DFT results

Ge at the Cu(111)/TaN(0001) coincidence interface with N-terminated WC-type TaN (Γ = 1/0.66 atoms/nm², 4:3 interface supercell, twisted by 30°, TaN lattice strained -0.6% and -0.6%) was studied in RPBE (remark: not checked against measurements; an idealized interface, with no sites tried inside the TaN), where its segregation energy from a substitutional site in bulk Cu (negative if bound) (most stable site) equals -0.06 eV.
Within RPBE+D4, interfacial Mg in a coherent heterostructure of Cu(111) and two h-BN layers (Γ = 1/0.66 atoms/nm², 1:1 interface supercell, twisted by 0°, BN lattice strained 0.7% and 0.7%) (remark: not checked against measurements; an idealized interface, with no sites tried inside the BN; its dispersion energy is unsure; its electronic state is unsure) is found to have a segregation energy from a substitutional site in bulk Cu (negative if bound) (most stable site) of -1.02 eV.
Within r2SCAN, Zr at the coincidence interface of Cu(001) with TiN(001) (substituting for Cu 3.0 Å from the interface plane, one solute atom per 0.83 nm², matched at 13:9 surface cells, rotated by 33.7°, TiN strained by 1.5% and 1.5%) (remark: not checked against measurements; an idealized interface, with no sites tried inside the TiN) is found to have a segregation energy from a substitutional site in bulk Cu (negative if bound) of -1.18 eV.
Within r2SCAN, Ta at the Σ7 (111) twist grain boundary in fcc Cu (substituting on the most open Cu site, one solute atom per 1.16 nm²) (remark: this method missed its lab check) is found to have a segregation energy from a substitutional site in bulk Cu (negative if bound) of -0.34 eV.
Within rev-vdW-DF2, P impurity at the coincidence-matched Cu(111)/bilayer-graphene heterointerface (one solute atom in 0.66 nm², cells matched 12:13 at the surfaces, in-plane twist 16.1°, graphene strains -1.5% and -1.5%) (remark: not checked against measurements; an idealized interface, with no sites tried inside the graphene) is found to have a segregation energy from a substitutional site in bulk Cu (negative if bound) (most stable site) of -0.82 eV.
Pt at the coincidence-type interphase boundary between (111)-oriented Cu and (0001)-oriented, Ta-terminated trigonal Ta2N (Γ = 1/0.72 atoms/nm², 13:9 interface supercell, twisted by 13.9°, Ta2N lattice strained -1.2% and -1.2%) was studied in PBEsol (remark: not checked against measurements; an idealized interface, with no sites tried inside the Ta2N), where its segregation energy from a substitutional site in bulk Cu (negative if bound) (most stable site) equals -0.35 eV.
Within r2SCAN, niobium at the coincidence interface of copper (111) with silicon-terminated 3C-SiC(111) (most open Cu site, solute density 1/0.72 nm⁻², coincidence cell 13:9, twist 13.9°, ε(SiC) = -1.4%, -1.4%) (remark: not checked against measurements; an idealized interface, with no sites tried inside the SiC) is found to have a segregation energy from a substitutional site in bulk Cu (negative if bound) of -0.64 eV.
Within r2SCAN, Mn at the Cu/α-Al2O3 coincidence phase boundary, (111) plane of Cu against the O-terminated (0001) plane of α-Al2O3 (most stable interstitial site, 0.72 nm² per solute atom, 13:4 coincidence of surface unit cells, 13.9° in-plane rotation, strain in Al2O3 of -4.2% and -4.2%) (remark: not checked against measurements; an idealized interface, with no sites tried inside the Al2O3; the host has moments that may be an artifact; the boundary rebuilt around the solute) is found to have a segregation energy from a substitutional site in bulk Cu (negative if bound) of -3.19 eV.
S at the coincidence boundary between Cu (111) and Mo (110) (areal solute density 1/1.11 nm⁻², commensurate 10:8 surface cells, θ = 5.3°, ε(Mo) = 0.3%, -1.7%) was studied in r2SCAN (remark: not checked against measurements; an idealized interface, with no sites tried inside the Mo), where its segregation energy from a substitutional site in bulk Cu (negative if bound) (most stable site) equals -0.73 eV.
Cl at the coincidence interface of Cu(111) with W(110) (one solute atom per 1.11 nm², matched at 10:8 surface cells, rotated by 5.3°, W strained by -0.3% and -2.3%) was studied in PBEsol (remark: not checked against measurements; an idealized interface, with no sites tried inside the W), where its segregation energy from a substitutional site in bulk Cu (negative if bound) (most stable site) equals -0.29 eV.
Within r2SCAN, Si at the coincidence boundary between Cu (111) and Ti (0001) (on the most compressed Cu site, 1 solute/0.66 nm², 4:3 surface cells, twisted by 30°, Ti strained by -0.6% and -0.6% in plane) (remark: not checked against measurements; an idealized interface, with no sites tried inside the Ti) is found to have a segregation energy from a substitutional site in bulk Cu (negative if bound) of -0.05 eV.